DFT results

CuHfNiRh (space group Pmmm, no. 47) was studied in DFT (r2SCAN), where its mean net atomic charge of Hf from Bader analysis equals 1.67 e, its mean net atomic charge of Ni from Bader analysis equals -0.47 e, its mean net atomic charge of Rh from Bader analysis equals -0.96 e and its mean net atomic charge of Cu from Bader analysis equals -0.24 e.

Ca2Pd15Ag2 (space group R-3m) was studied in DFT (r2SCAN), where its mean net atomic charge of Ca from Bader analysis equals 1.48 e, its mean net atomic charge of Pd from Bader analysis equals -0.22 e and its mean net atomic charge of Ag from Bader analysis equals 0.14 e.

Within r2SCAN+rVV10, C8H8Cl2CoN4 (space group I4122, no. 98) is found to have a mean net atomic charge of Co from Bader analysis of 1.30 e, a mean net atomic charge of C from Bader analysis of 0.56 e, a mean net atomic charge of N from Bader analysis of -1.34 e, a mean net atomic charge of H from Bader analysis of 0.13 e and a mean net atomic charge of Cl from Bader analysis of -0.72 e.

Within DFT (r2SCAN), AgCaLaSi3 (space group Fmmm, no. 69) is found to have a mean net atomic charge of Ca from Bader analysis of 1.42 e, a mean net atomic charge of La from Bader analysis of 1.46 e, a mean net atomic charge of Ag from Bader analysis of -0.82 e and a mean net atomic charge of Si from Bader analysis of -0.69 e.

CCdTS (space group Pmn21, no. 31) was studied in DFT (r2SCAN), where its mean net atomic charge of Cu from Bader analysis equals 0.54 e, its mean net atomic charge of Cd from Bader analysis equals 0.93 e, its mean net atomic charge of Sn from Bader analysis equals 1.52 e and its mean net atomic charge of S from Bader analysis equals -0.88 e.

Sc2Zn2Al (space group Immm) was studied in DFT (r2SCAN), where its mean net atomic charge of Sc from Bader analysis equals 1.47 e, its mean net atomic charge of Zn from Bader analysis equals -1.65 e and its mean net atomic charge of Al from Bader analysis equals 0.37 e.

Within DFT (r2SCAN), BaO2Rh (space group Cmcm, no. 63) is found to have a mean net atomic charge of Ba from Bader analysis of 1.57 e, a mean net atomic charge of Rh from Bader analysis of 0.70 e and a mean net atomic charge of O from Bader analysis of -1.13 e.

Within DFT (r2SCAN), Mg3Rh4Sc (space group R-3m, no. 166) is found to have a mean net atomic charge of Sc from Bader analysis of 1.56 e, a mean net atomic charge of Mg from Bader analysis of 1.58 e and a mean net atomic charge of Rh from Bader analysis of -1.58 e.

Cs2F7Ta (space group C2/c, no. 15) was studied in DFT (r2SCAN), where its mean net atomic charge of Cs from Bader analysis equals 0.94 e, its mean net atomic charge of Ta from Bader analysis equals 3.29 e and its mean net atomic charge of F from Bader analysis equals -0.74 e.

Al4Sc3Y (space group Pmma, no. 51) was studied in DFT (r2SCAN), where its mean net atomic charge of Y from Bader analysis equals 1.26 e, its mean net atomic charge of Sc from Bader analysis equals 1.28 e and its mean net atomic charge of Al from Bader analysis equals -1.27 e.

Within DFT (r2SCAN), Al3AuIr2Zr3 (space group P-62m, no. 189) is found to have a mean net atomic charge of Zr from Bader analysis of 1.68 e, a mean net atomic charge of Ir from Bader analysis of -3.15 e, a mean net atomic charge of Au from Bader analysis of -3.12 e and a mean net atomic charge of Al from Bader analysis of 1.46 e.

C8H7I2NS2 (space group Pna21, no. 33) was studied in r2SCAN+rVV10, where its mean net atomic charge of C from Bader analysis equals 0.07 e, its mean net atomic charge of H from Bader analysis equals 0.08 e, its mean net atomic charge of N from Bader analysis equals -1.31 e, its mean net atomic charge of S from Bader analysis equals 0.22 e and its mean net atomic charge of I from Bader analysis equals -0.10 e.

Mg3MnSe4 (space group P2/c) was studied in DFT (r2SCAN), where its mean net atomic charge of Mg from Bader analysis equals 1.69 e, its mean net atomic charge of Mn from Bader analysis equals 1.22 e and its mean net atomic charge of Se from Bader analysis equals -1.57 e.

Within r2SCAN+rVV10, CeI2O2Y (space group P4mm, no. 99) is found to have a mean net atomic charge of Ce from Bader analysis of 2.02 e, a mean net atomic charge of Y from Bader analysis of 2.17 e, a mean net atomic charge of O from Bader analysis of -1.38 e and a mean net atomic charge of I from Bader analysis of -0.71 e.

Within DFT (r2SCAN), FeGaRhV (space group F-43m, no. 216) is found to have a mean net atomic charge of V from Bader analysis of 1.08 e, a mean net atomic charge of Fe from Bader analysis of -0.09 e, a mean net atomic charge of Rh from Bader analysis of -1.14 e and a mean net atomic charge of Ga from Bader analysis of 0.15 e.

Li2S3Sn (space group C2/c, no. 15) was studied in DFT (r2SCAN), where its mean net atomic charge of Li from Bader analysis equals 0.90 e, its mean net atomic charge of Sn from Bader analysis equals 1.74 e and its mean net atomic charge of S from Bader analysis equals -1.18 e.

Within DFT (r2SCAN), CeCo12B6 (space group R-3m) is found to have a mean net atomic charge of Ce from Bader analysis of 1.66 e, a mean net atomic charge of Co from Bader analysis of 0.05 e and a mean net atomic charge of B from Bader analysis of -0.38 e.

Within r2SCAN+rVV10, BiCdCsTe3 (space group Cmcm, no. 63) is found to have a mean net atomic charge of Cs from Bader analysis of 0.78 e, a mean net atomic charge of Bi from Bader analysis of 0.87 e, a mean net atomic charge of Cd from Bader analysis of 0.52 e and a mean net atomic charge of Te from Bader analysis of -0.72 e.

Within DFT (r2SCAN), In3Y2 (space group Cmce, no. 64) is found to have a mean net atomic charge of Y from Bader analysis of 1.51 e and a mean net atomic charge of In from Bader analysis of -1.01 e.

S4Tl4U (space group C2/m, no. 12) was studied in r2SCAN+rVV10, where its mean net atomic charge of Tl from Bader analysis equals 0.54 e, its mean net atomic charge of U from Bader analysis equals 2.10 e and its mean net atomic charge of S from Bader analysis equals -1.06 e.

Within DFT (r2SCAN), GaO6SbSn (space group P-31c, no. 163) is found to have a mean net atomic charge of Ga from Bader analysis of 2.03 e, a mean net atomic charge of Sn from Bader analysis of 2.64 e, a mean net atomic charge of Sb from Bader analysis of 3.09 e and a mean net atomic charge of O from Bader analysis of -1.29 e.

Within DFT (r2SCAN), Fe4VZr5 (space group P4/mmm, no. 123) is found to have a mean net atomic charge of Zr from Bader analysis of 1.15 e, a mean net atomic charge of V from Bader analysis of -0.57 e and a mean net atomic charge of Fe from Bader analysis of -1.29 e.

Within DFT (r2SCAN), MgSc2 (space group P-3m1, no. 164) is found to have a mean net atomic charge of Mg from Bader analysis of -0.58 e.

Within DFT (r2SCAN), NaPdSe3U (space group Cmcm, no. 63) is found to have a mean net atomic charge of Na from Bader analysis of 0.88 e, a mean net atomic charge of Pd from Bader analysis of -0.16 e, a mean net atomic charge of U from Bader analysis of 1.93 e and a mean net atomic charge of Se from Bader analysis of -0.88 e.